Simulation summary

| Formula | Symmetry | Theory | Theoretical smallest direct gap [eV] |
|---|---|---|---|
| Si2H2Cl4 | P21/c | DD-r²SCANH | 7.693 |